Computed values

[r²SCAN+U] CuAl3O6 (space group R3): crystallographic density Dx = 4.57 g cm⁻³, energy above the lowest-energy combination of other phases = 57 meV per atom
[r2SCAN meta-GGA] (10-11)-oriented Y2RuIr3 surface (space group R-3m): work function Φ = 3.12 eV
[SCAN] YAP (YAlO3): ΔEf = -3.68 eV atom⁻¹ [expt.: formation enthalpy -1813.4 kJ/mol (perovskite, 298 K)]
[r2SCAN meta-GGA] ZnAl (space group R-3m): V/N = 15.2 Å^3/atom
[HSE06 hybrid DFT] LiF (space group Fm-3m): theoretical energy gap = 11.67 eV [expt.: band gap 13.6 eV (NaCl structure)]
[r2SCAN meta-GGA] Ce3Ga5O12 (space group Ia-3d) (remark: the magnetic order is undecided): net magnetic moment μ = 0.15 Bohr magnetons per atom
[r2SCAN meta-GGA] SrTi3O7 (space group Cm): net magnetic moment μ = 0.00 Bohr magnetons per atom
[r2SCAN meta-GGA] Mo2B9P13 (space group R3m): ΔEf = -0.43 eV atom⁻¹
[r²SCAN+rVV10] BaGeF6 (space group R-3): ΔEf = -3.42 eV atom⁻¹
[r²SCAN+rVV10] Ba4As2Te (space group Cc), (20-1) surface: specific surface energy = 0.64 J m⁻²
[r2SCAN meta-GGA] Ca2CdO3 (space group C2/c): shear modulus of elasticity = 70 GPa, modulus of elasticity = 177 GPa
[HSE06+TS (on r²SCAN+D4's structures)] 1T-HfTe2 (space group P-3m1), scheme: MBD-FI, parts: layers: E_exf (HSE06+TS) = 23.9 meV/Å²
[r2SCAN meta-GGA] RbTi3N4 (space group P2_1/c): ΔEf = -1.50 eV atom⁻¹
[r2SCAN meta-GGA] Mg2FeIr2 (space group I4/mmm): net magnetic moment μ = 0.00 Bohr magnetons per atom
[r2SCAN meta-GGA] RbAg2VSe3S (space group C2), elements: metals: lowest E_f (antisite pair) = 1.13 eV
[r2SCAN meta-GGA] ThHf2N2 (space group R-3m): crystallographic density Dx = 12.66 g cm⁻³, energy above the lowest-energy combination of other phases = 93 meV per atom, cohesive energy per atom = 7.09 eV atom⁻¹, total DOS at the Fermi energy = 0.61 per eV per atom
[r²SCAN+U] Na2MoO4 (space group Fd-3m): crystallographic density Dx = 3.67 g cm⁻³, energy above the lowest-energy combination of other phases = -100 meV per atom [expt.: density 3.6 g/cm³ (cubic, H1_1 type)]
[r²SCAN, Reuss's bound at 300 K] YCo2Si2 (space group I4/mmm): Reuss bulk modulus KR at room temperature (r2SCAN) = 149.5 GPa
[r²SCAN+rVV10] Lu5Ag2Sb (space group I4/mcm): crystallographic density Dx = 10.35 g cm⁻³, energy above the lowest-energy combination of other phases = 13 meV per atom, cohesive energy per atom = 4.47 eV atom⁻¹, total DOS at the Fermi energy = 0.75 per eV per atom
[r2SCAN meta-GGA] CuSc2Hf2N5 (space group R-3m): V/N = 12.3 Å^3/atom
[r²SCAN+rVV10] In3Se4S (space group P1): net magnetic moment μ = 0.00 Bohr magnetons per atom
[r2SCAN meta-GGA] Ir3Au2B2 (space group P6_3/mmc): ΔEf = -0.10 eV atom⁻¹
[r2SCAN meta-GGA] Pr3SmPd2Sn2O14 (space group C2/m): crystallographic density Dx = 7.11 g cm⁻³, energy above the lowest-energy combination of other phases = 13 meV per atom
[HSE06, as a correction to r²SCAN] (001)-oriented RaBa3SrO(O2)4 surface (space group P4/nmm): depth of the HSE06 conduction band minimum below the vacuum level = 1.57 eV
[RPBE against the same mixture relaxed again] TiNb10VB24 (space group P-6m2), compare: mixture: RPBE energy relative to the mixture of competing phases = 2 meV per atom
[r2SCAN meta-GGA] NaMgAlB14C6N8 (space group P3): crystallographic density Dx = 2.33 g cm⁻³, cohesive energy per atom = 6.37 eV atom⁻¹
[r2SCAN meta-GGA] NaGdI4 (space group P2/m): maximum atomic magnetic moment μ_max = 7.00 μB, μ0M = 0.00 T, E(lowest non-FM order) − E(FM) = -1 meV per magnetic atom
[r²SCAN+U] Ni5OF8 (space group Immm): shear modulus of elasticity = 22 GPa, modulus of elasticity = 61 GPa
[r2SCAN meta-GGA] Sr2GaNbO6 (space group I4/m), (112) surface: specific surface energy = 1.41 J m⁻²
[r2SCAN meta-GGA] (110)-oriented MgBeSi2P4 surface (space group I-4): specific surface energy = 0.96 J m⁻²
[r²SCAN+rVV10] Yb2GeS4 (space group Pnma): V/N = 24.1 Å^3/atom
[HSE06 hybrid DFT] Ti2GeO6 (space group Pnnm): theoretical energy gap = 3.33 eV